DFT results

| formula | case | theory | remark | result |
|---|---|---|---|---|
| α-cristobalite SiO2(101) with 4.9 single silanols per nm² | etch step (*O)3Si(CF3) + HCl(g) → (*O)3SiCl + CHF3(g) (HCl replacing CF3), 1.63 nm² cell | HSE06-D3(BJ)//r2SCAN+rVV10 with a ωB97M-V cluster correction | not checked against measurements | pre-reaction adsorption energy (negative = favorable) -0.29 eV; reaction energy from separated reactants to separated products -1.33 eV; E(adsorbed products) − E(separated reactants) -1.65 eV; desorption energy E_des of the volatile product 0.32 eV |
| clean Si(001)-2×1 with rebonded SB steps | reaction SiH3CH3(g) → SiH2CH3* + H* (dissociative adsorption) at the two atoms of the upper terrace's last dimer (bare Si and bare Si), 4.73 nm² cell | rev-vdW-DF2//r2SCAN+rVV10 | not checked against measurements; a structure isn't fully relaxed; the steps were kept buckled, though a level form with spins is lower in some methods | adsorption energy prior to reaction, negative for binding -0.37 eV |
| clean AlN(10-10) surface | reaction In(CH3)3(g) → In(CH3)2* + CH3* (dissociative adsorption; In(CH3)2 goes to the N atom and CH3 to the Al atom) at two top atoms that surface each other across a trough (bare Al and bare N), 1.23 nm² cell | ωB97M-V//r2SCAN+rVV10 | not checked against measurements | adsorption energy prior to reaction, negative for binding -2.37 eV; E_rxn (product vs. separated reactants) -2.60 eV |
| Si0.5Ge0.5(100)-(2×1), with one H on each dimer atom | etch step (*Si)2(*SiH)GeH + HF(g) → (*Si)(*SiH)GeHF + *SiH (HF breaking the Ge-Si back bond), at a site where one Ge atom starts bonded to H at 1.54, Si at 2.40, Si at 2.41, Si at 2.44 Å, 1.22 nm² cell | rev-vdW-DF2//r2SCAN+rVV10 | not checked against measurements; one random arrangement of the alloy | pre-reaction adsorption energy, negative for a bound state -0.19 eV; product energy with respect to the separated reactants 0.28 eV |
| hydrogen-terminated Ge(111) surface | reaction SiHCl3(g) + H* → SiHCl2* + HCl(g) (exchange with a surface group; the two bonds swap partners) at a surface Ge atom, 1.25 nm² cell | rev-vdW-DF2//r2SCAN+rVV10 | not checked against measurements | adsorption energy prior to reaction, negative for binding -0.23 eV; reaction energy from separated reactants to separated products 0.40 eV; reaction energy to the adsorbed product state, referenced to the separated reactants, before desorption 0.21 eV; desorption energy E_des (gaseous product) 0.19 eV |
| β-Si3N4(0001) with OH and NH coverages of 6.0 and 6.0 nm⁻² | etch step (*N)2(*NH)Si(OH) + HCl(g) → (*N)2SiCl(OH)···*NH2 (HCl adding across the Si-N back bond (to *NH)), 1.50 nm² cell | RPBE//r2SCAN+rVV10 | not checked against measurements; the surface is metastable, as it has a lower form | pre-reaction adsorption energy (negative = favorable) -0.03 eV; reaction energy at the most favourable site found (product relative to separated reactants) 1.84 eV |
| otherwise hydrogen-terminated 4H-SiC(000-1) surface with steps one bilayer high | reaction SiH2(g) → SiH2* (addition to dangling bonds; the Si atom bridges the two sites) at two neighbouring atoms of a step's edge (bare Si and bare Si), 2.62 nm² cell | HSE06-D3(BJ)//r2SCAN+rVV10 | not checked against measurements; a structure isn't fully relaxed; its electronic state is in doubt; one of the step's bonds has already formed | adsorption energy prior to reaction, negative for binding -2.93 eV |
| monoclinic HfO2(-111) with hydroxyl coverages of 2.3 OH/nm² (terminal) and 2.3 OH/nm² (bridging) | reaction O-H* + AlMe3 → O-AlMe2* + CH4 (first ligand exchange), 1.31 nm² cell | r2SCAN+rVV10 | not checked against measurements | adsorption energy prior to reaction, negative for binding -2.17 eV; reaction energy from separated reactants to separated products -3.20 eV; reaction energy at the most stable site found, from separated reactants to separated products -3.37 eV; reaction energy to the adsorbed product state, referenced to the separated reactants, before desorption -3.32 eV; desorption energy E_des (gaseous product) 0.12 eV |
| hydroxylated wurtzite ZnO(0001) surface with a bridging OH density of 5.6 nm⁻² | reaction O-H* + WF6 → O-WF5* + HF (first ligand exchange), 1.08 nm² cell | ωB97M-V//r2SCAN+rVV10 | not checked against measurements; a more strongly bound state lies off this path; other bonds change too; the polar slab has an unscreened field | adsorption energy prior to reaction, negative for binding -2.96 eV |
| fluorinated β-Ga2O3(010), with 11.6 F per nm² | ligand transfer F* + SiCl4 → Cl* + SiFCl3, which hands Cl to a top Ga atom (originally bonded to 3 F and 2 O; already with 1 Cl in place of as many F), 1.37 nm² cell | ωB97M-V//r2SCAN+rVV10 | not checked against measurements; the surface is metastable, as it has a lower form | pre-reaction adsorption energy, negative for a bound state -0.70 eV; reaction energy from the separated reactants to the separated products -0.54 eV; reaction energy to the adsorbed products, referenced to the separated reactants, excluding desorption -1.18 eV; desorption energy of the product molecule 0.64 eV |
| α-AlF3(01-12), six-coordinated site | ligand transfer F* + HCl → Cl* + HF, which hands Cl to a top Al atom (originally bonded to 6 F), 1.92 nm² cell | rev-vdW-DF2//r2SCAN+rVV10 | not checked against measurements | pre-reaction adsorption energy, negative for a bound state -0.94 eV; reaction energy from the separated reactants to the separated products 0.35 eV; reaction energy to the adsorbed products, referenced to the separated reactants, excluding desorption -0.94 eV; desorption energy of the product molecule 1.29 eV |
| bare CuO(111) | ligand transfer O* + NbF5 → O-NbF4* + F*, which hands F to a top Cu atom (originally bonded to 3 O), 1.39 nm² cell | RPBE//r2SCAN+rVV10 | not checked against measurements; its electronic state is in doubt; r2SCAN+rVV10 distorts this crystal's cell | pre-reaction adsorption energy, negative for a bound state -0.59 eV; product energy with respect to the separated reactants -0.14 eV |
| clean GaN(11-20) surface | reaction Al(CH3)3(g) → Al(CH3)2* + CH3* (dissociative adsorption; Al(CH3)2 goes to the N atom and CH3 to the Ga atom) at two bonded surface atoms (bare Ga and bare N), 1.14 nm² cell | RPBE//r2SCAN+rVV10 | not checked against measurements | adsorption energy prior to reaction, negative for binding -1.10 eV; reaction energy relative to the separated reactants, product at the best site found -1.02 eV |